Ni4AgCuBi2 (Pm) was studied in PET-OMat-S (machine-learned potential) (remark: doubtful: it relaxed to a cell whose proportions differ from the given one's by over 8%), where its bulk modulus equals 86 GPa.

Within PBE, tetragonal ordered In0.25Sc0.75N (P4/mmm) is found to have a bulk modulus of 187 GPa.

Within PBEsol, cubic AuAlGa (F-43m) is found to have a bulk modulus of 105 GPa.

Within LDA, Be2BiI (P3m1) is found to have a bulk modulus of 29 GPa.